According to r2SCAN+rVV10 with HSE06 band edges, CdZnTe2(100) [zincblende (110)] deposited on CuGaSe2(110) has a valence offset (film less substrate) of -0.09 eV and a conduction offset (film less substrate) of 0.07 eV.
At the r2SCAN meta-GGA level, Ga_Si at the NiSi(001)/Si(001) interface (1.12×10¹⁴ atoms/cm²) (remark: an idealized interface; this method failed its lab check) shows a shift of the electron barrier (doped less clean) of -0.05 eV.
At the r2SCAN+rVV10 level, a Sb2Te2Se(0001)/Cd2GeAs4(100) junction shows a work of separation of 0.33 J/m², a shortest distance across of 2.69 Å and an interface dipole of -0.49 eV.
According to r2SCAN+rVV10, a WSe2(0001)/Ge2Sb2Te5(0001) junction has a work of separation of 0.29 J/m², a shortest distance across of 3.66 Å and an interface dipole of -0.01 eV.
At the r2SCAN+rVV10 with HSE06 band edges level, R-3m LaCuO2(01-12) on F-43m InP(100) shows a valence offset (film less substrate) of -1.49 eV and a conduction offset (film less substrate) of 0.94 eV.
At the r2SCAN+rVV10 level, a Ti3Al(0001)/Pt2Si3(0001) junction shows a work of separation of 3.54 J/m², a shortest distance across of 2.38 Å and a contact potential of -0.09 eV.
According to r2SCAN+rVV10, a Ta2N(10-10)/Ba2ZnBi2(010) junction has a shortest distance across of 2.76 Å and an interface dipole of 1.49 eV.
According to r2SCAN+rVV10 with HSE06 band edges, Pna21 BiInO3(010) on F-43m CdS(110) has a valence offset (film less substrate) of -0.36 eV.